crystal  symmetry  method  result
AgCd2AlTe4  I-4  the study of doping limits (r²SCAN, against HSE06's band edges)  p-type doping limit relative to the valence band maximum 0.34 eV; depth of the n-type pinning level below the bottom of the conduction band 0.43 eV
MoSeS  Cm  the study of doping limits (r²SCAN+rVV10, against HSE06's band edges)  p-type doping limit relative to the valence band maximum -1.35 eV; depth of the n-type pinning level below the bottom of the conduction band -0.78 eV
In2TeS  R3m  the study of doping limits (r²SCAN+rVV10, against HSE06's band edges)  p-type doping limit relative to the valence band maximum -0.23 eV
Li2MgSnSe4  Aem2  the study of doping limits (r²SCAN+rVV10, against HSE06's band edges)  p-type doping limit relative to the valence band maximum 0.97 eV; depth of the n-type pinning level below the bottom of the conduction band 0.97 eV; lower of the n-type and p-type doping limits 0.97 eV
SiP  C2/m  the study of doping limits (r²SCAN+rVV10, against HSE06's band edges)  p-type doping limit relative to the valence band maximum -0.56 eV; depth of the n-type pinning level below the bottom of the conduction band -0.50 eV; larger of the n-type and p-type doping limits -0.50 eV
Ca3TeSeS  Imm2  the study of doping limits (r²SCAN+rVV10, against HSE06's band edges)  p-type doping limit relative to the valence band maximum -0.59 eV; depth of the n-type pinning level below the bottom of the conduction band -1.12 eV; larger of the n-type and p-type doping limits -0.59 eV
LiAu2TaO4  C2/c  the study of doping limits (r²SCAN, against HSE06's band edges)  p-type doping limit relative to the valence band maximum -1.20 eV; depth of the n-type pinning level below the bottom of the conduction band 1.72 eV
Cu2SiO3  C2/c  the study of doping limits (r²SCAN, against HSE06's band edges)  p-type doping limit relative to the valence band maximum -0.30 eV; depth of the n-type pinning level below the bottom of the conduction band 1.20 eV